Calculated properties

tetragonal Ca4Hf3O10 [I4/mmm, #139] | MACE-MPA-0 (machine-learned potential) (remark: without LO-TO splitting) | maximum zone-center phonon frequency (no LO-TO splitting): 812 cm^-1